Simulation summary

Q: What does rev-vdW-DF2 give for cyclo[C(CHCH$_3$)CHCHCHCHCH]_ad + O_ad → cyclo[C(CHCH$_2$)CHCHCHCHCH]_ad + OH_ad on the (0001) surface of Ru?
A: The d(C–H) at the transition state for the bond being cleaved is 1.49 Å, the r(H···O) of the newly forming bond in the transition structure is 1.24 Å, the modulus of the imaginary harmonic frequency of the transition structure on a rigid slab is 1396 1/cm, the net charge on the adsorbate at the saddle point (Bader partitioning) is -1.22 e and the zero-point vibrational energy correction to the forward reaction barrier is -0.14 eV.

Task: estimate the rev-vdW-DF2 result for the reaction Mo((CH3)3CN)2Cl2* → Mo(CH3C(CH2)(CH3)N)((CH3)3CN)Cl2* + H* on Mo(110) (remark: it probably has a faster way to split).
Answer: d(C–H) at the transition state for the bond being cleaved 1.44 Å, modulus of the imaginary harmonic frequency of the transition structure on a rigid slab 1137 1/cm, net charge on the adsorbate at the saddle point (Bader partitioning) -2.10 e and zero-point vibrational energy correction to the forward reaction barrier -0.19 eV